Calculated properties

r2SCAN predicts that ordered Sc0.5In0.25Ga0.25N (space group P2/m) (+2.4% biaxial strain in the (001) plane) has a volume of 11.7 Å^3/atom. HISS gives ordered Sr2AsCl0.5Br0.5 (space group P2/m) (+2% biaxial strain in the (100) plane, other dimensions held) a calculated direct band gap of 2.230 eV. MS0 predicts that SrZnOTe (space group P63mc) has a volume of 23.5 Å^3/atom. BEEF-vdW gives Fe3N2 (space group I4/mmm) (remark: not the ground state) a net spin moment of 0.00 Bohr magnetons per atom. LDA gives LiMgGaO3 (space group Imm2) (remark: doubtful: it includes the strain energy of another functional's geometry) an enthalpy of formation of -2.52 eV/atom. SevenNet-l3i5 (machine-learned potential) predicts that ordered Mg0.4Cd0.6Se0.4Te0.6 (space group Imm2) (remark: without LO-TO splitting) has a maximum zone-center phonon frequency (no LO-TO splitting) of 253 1/cm. OFR2 predicts that ordered InP0.25Sb0.75 (space group R3m) has a calculated E_gap of 0.00 eV. LDA gives ordered Cd0.8Hg0.2S0.8Te0.2 (space group Imm2) (-1% biaxial strain in the (001) plane) a ΔE vs. the undeformed cell of 0.816 meV/atom and a mean in-plane stress σ_∥ (positive = tensile) of -0.502 GPa. optB88-vdW gives PNO2Cl6 (space group C2/m) (remark: doubtful) an electron effective mass of 5.99 m₀. LDA predicts that BaTiF6 (space group Cmme) (on the lattice of BaZrF6) has a calculated E_gap of 4.07 eV. PBEsol gives GaAl2As3 (space group Imm2) (at 4 GPa) (remark: without LO-TO splitting) a maximum zone-center phonon frequency (no LO-TO splitting) of 379 1/cm. MGGAC gives Al3AsSb2 (space group Imm2) a hole effective mass (harmonic mean over directions) of 0.298 m₀.